| Formula | System | Functional | Remark | Spin splitting of the conduction band edge (minority minus majority) [eV] |
|---|---|---|---|---|
| R3m InGaZnO4 with 25% of the Zn atoms replaced by W (3.1×10²¹ cm⁻³) | Ga/Zn layer-ordered crystal, periodic neutral dopants on Cs sites, pristine r2SCAN cell, no SOC | HSE06 on r2SCAN geometries | not checked against measurements; another form is close in energy, and other methods may prefer it; unreliable, as the coarse k-mesh may polarize the carriers falsely | 0.426 |